{"compound": "one Co atom adsorbed on clean p(2×2)-reconstructed Si(100) with asymmetric dimers", "system": "unreacted with the surface", "method": "rev-vdW-DF2", "remark": "the same calculation in r2SCAN+rVV10 missed its lab check; an atom lies within the surface", "energy gain on adsorption of an isolated atom, E(slab) + E(free atom) − E(adatom/slab) [eV]": 4.33}
{"compound": "isolated Ag adatom on NH-terminated TiN(111) (1 ML NH on the sites of the next N layer)", "system": "unreacted with the surface", "method": "r2SCAN+rVV10", "remark": "this method missed its lab check; an idealized termination", "energy gain on adsorption of an isolated atom, E(slab) + E(free atom) − E(adatom/slab) [eV]": 0.68}
{"compound": "isolated iron atom adsorbed on pristine monoclinic HfO₂(1̄11)", "system": "unreacted with the surface", "method": "rev-vdW-DF2", "remark": "the same calculation in r2SCAN+rVV10 missed its lab check; rests on an intact structure that is metastable against reacting with the surface", "energy gain on adsorption of an isolated atom, E(slab) + E(free atom) − E(adatom/slab) [eV]": 1.77}
{"compound": "single Sn adatom on Ru(0001), with a quarter layer of O in hcp hollows (2×2)", "system": "unreacted with the surface", "method": "RPBE", "remark": "the same calculation in r2SCAN+rVV10 missed its lab check", "energy gain on adsorption of an isolated atom, E(slab) + E(free atom) − E(adatom/slab) [eV]": 3.46}
{"compound": "isolated Cu adatom on single-layer MoS₂", "system": "unreacted with the surface", "method": "PBEsol", "remark": "the same calculation in r2SCAN+rVV10 missed its lab check", "energy gain on adsorption of an isolated atom, E(slab) + E(free atom) − E(adatom/slab) [eV]": 1.80}
{"compound": "adsorbed Sn monomer on clean α-Al₂O₃(0001)", "system": "unreacted with the surface", "method": "PBEsol", "remark": "the same calculation in r2SCAN+rVV10 missed its lab check; the program warned about an electronic state", "energy gain on adsorption of an isolated atom, E(slab) + E(free atom) − E(adatom/slab) [eV]": 2.01}
{"compound": "single Ir adatom on α-cristobalite SiO2(101) with 4.9 NH2 per nm²", "system": "unreacted with the surface", "method": "PBEsol", "remark": "the same calculation in r2SCAN+rVV10 missed its lab check; the surface is metastable, as it has a lower form", "energy gain on adsorption of an isolated atom, E(slab) + E(free atom) − E(adatom/slab) [eV]": 3.80}